Computed values

formula & system & theory & remark & result \\
\hline
hydroxylated m-ZrO$_{2}$($\bar{1}$11) at a bridging OH coverage of 4.5 nm⁻² & surface O atom (bonded to H and Zr, and to Cl of the adsorbate; 0.8 Å above the adsorbate-free surface's top heavy atom) beside reacted ClF3 (split into ClF (on O) and 2 × F (on Zr)), adsorbed at a surface density of 0.75 × 10¹⁴ per cm² & r2SCAN ΔSCF on r2SCAN+rVV10 geometries & its lab check passed, but had no case like this; other products may be lower & initial-state component of the O 1s binding energy shift with respect to the substrate line 3.16 eV \\
hydroxylated ($\bar{1}$11) surface of monoclinic HfO$_{2}$ with 2.3 terminal and 2.3 bridging OH groups per nm² & O atom (bonded to C) of intact adsorbed CO, adsorbed at a surface density of 0.76 × 10¹⁴ per cm² & r2SCAN ΔSCF on r2SCAN+rVV10 geometries & not checked against measurements & initial-state component of the O 1s binding energy shift with respect to O bound to C in gaseous CO 0.54 eV \\